Simulation summary

TiTaMoRh in F-43m was studied in PET-OMAD-S (machine-learned potential) (remark: without LO-TO splitting), where its highest Γ-point phonon frequency equals 236 1/cm.
Within MACE-MPA-0 (machine-learned potential), Hf3Se in I-4 (remark: without LO-TO splitting) is found to have a highest Γ-point phonon frequency of 178 1/cm.